First-principles data

| Formula | Space group | Functional | Remark | Enthalpy of mixing ΔH_mix from the P2221 end members ZrNbO4F and ZrTaO4F [meV atom⁻¹] |
|---|---|---|---|---|
| ordered ZrTa0.5Nb0.5O4F | P2, no. 3 | DFT-LDA | doubtful: it includes the strain energy of another functional's geometry | 0.497 |